Computed values

Boltzmann equation in PET-MAD (on a structure that the potential relaxed and DFT didn't) gives NaZnSb [P4/nmm] (temperature: 300) a Λ at κ<sub>cum</sub>/κ<sub>L</sub> = 0.5 (MLP-based phonon BTE, 300 K) of 7.5 nm.
PBEsol, Reuss's bound at 300 K gives cubic PaAs [Fm-3m] a Reuss lower bound on the bulk modulus at room temperature from GGA-PBEsol of 123 GPa.